Within r²SCAN and r²SCAN+rVV10, MgAl2Se4 (I-42m) is found to have a max. EO coefficient rij of 0.81 pm/V, a max. electro-optic FOM (n³r) of 9.11 pm/V and a highest n³r normalized by the relative permittivity in the field direction of 1.26 pm/V.
SrAg2F8 (I422) was studied in r2SCAN, where its max. EO coefficient rij equals 0.85 pm/V, its max. electro-optic FOM (n³r) equals 3.54 pm/V and its highest n³r normalized by the relative permittivity in the field direction equals 0.73 pm/V.